{"compound": "cyclic C(CH2CH3)CH2CH2CHCH adsorbed on the Rh(100) surface", "method": "rev-vdW-DF2", "nearest surface Rh distance from adsorbate C [Å]": 2.10, "longest intra-adsorbate C-C bond length [Å]": 1.55}